Simulation summary

Crystal  Space group  Theory  Remark  ΔE_mix vs. Cm Sc₃Ga₂AlN₆ and Cm Sc₃B₂AlN₆ [meV/atom]
Sc₃GaBAlN₆  #8  DFT-PBE  doubtful: it includes the strain energy of another functional's geometry  32.67